Calculated properties

| crystal | case | functional | remark | reaction energy (from the separated reactants to the adsorbed products, before desorption) [eV] | desorption energy of the gaseous product [eV] |
|---|---|---|---|---|---|
| OH-terminated α-cristobalite SiO2(101) with 4.9 OH nm⁻² as single silanols | reaction O-SiH2(NHtBu)* + HCOOH → O-SiH2(O2CH)* + tBuNH2 (co-reactant's ligand exchange; following O-H* + SiH2(NHtBu)2 → O-SiH2(NHtBu)* + tBuNH2; the grafted Si is bonded to one O of the surface), cell area 1.63 nm² | RPBE//r2SCAN+rVV10 | not checked against measurements; the by-product is still bonded | 0.15 | -0.48 |